{"compound": "V2Sn2S5Se3", "space_group": "Pm", "method": "HSE12s", "largest spin moment on one atom [μB]": 1.774}
{"compound": "CrMn3Te8", "space_group": "R-3m", "system": "free-standing 2D crystal, 2-layer", "method": "HSE03", "largest spin moment on one atom [μB]": 3.949}